Calculated properties

CsRbSnI6 (space group F-43m) by revPBE (remark: doubtful: the cell and its end members may not have kept one structure) => excess enthalpy over a mechanical mixture of Fm-3m Cs<sub>2</sub>SnI<sub>6</sub> and Fm-3m Rb<sub>2</sub>SnI<sub>6</sub> 0.684 meV/atom